Simulation summary

formula, symmetry, case, method, remark, result
CrFe2Co, I-4m2, -, PBEsol+DMFT, -, maximum PM-phase persistent d-shell moment 0.709 Bohr magnetons; maximum short-time (τ = 0) d-shell moment 2.031 Bohr magnetons; mass enhancement m*/m 1.759
K2FeRuO6, R-3m, 2 + 2 superlattice, OFR2, doubtful: it includes the strain energy of another functional's geometry, formation energy from the elements -1.31 eV atom⁻¹
GaAlSeS, P3m1, -, SevenNet-0+D3(BJ) (machine-learned potential), -, atomic volume 23.2 Å3/atom
FeNiGe2, P6/mmm, 1 + 1 superlattice, optB86b-vdW, -, "near-Fermi-level density of states (DOS, window half-width ≈ 0.4 eV) 0.777 states/eV per atom; spin polarisation near the Fermi level -30.08 %; maximum site-projected spin moment 1.290 Bohr magnetons"
InCrFBrCl, Pmmm, 1 + 1 superlattice, r2SCAN meta-GGA, -, average bond length from Cl to its 2 closest atoms 2.592 Å
Li2TiCrSe4, P2/m, -, MN15-L, -, "near-Fermi-level density of states (DOS, window half-width ≈ 0.4 eV) 0.308 states/eV per atom; spin polarisation near the Fermi level 100 %; maximum site-projected spin moment 3.631 Bohr magnetons"
ZrTiIr6, Fm-3m, 1 + 1 superlattice, DFT (PBEsol), -, "near-Fermi-level density of states (DOS, window half-width ≈ 0.4 eV) 0.729 states/eV per atom"
Rb2CuAuC4, P4/mmm, 2 + 2 superlattice, r2SCAN meta-GGA, -, formation energy from the elements 0.12 eV atom⁻¹
TaNbB4, P6/mmm, 2 + 2 superlattice, r2SCAN meta-GGA, -, computed energy gap 0.00 eV
Al3BiTe2, I4/mmm, -, r2SCAN meta-GGA, -, "near-Fermi-level density of states (DOS, window half-width ≈ 0.4 eV) 0.307 states/eV per atom"
CoNi3Ge2, P4mm, -, r2SCAN meta-GGA, -, "near-Fermi-level density of states (DOS, window half-width ≈ 0.4 eV) 0.746 states/eV per atom"
BaGaBi, P3m1, -, WC, doubtful: it includes the strain energy of another functional's geometry, formation energy from the elements -0.64 eV atom⁻¹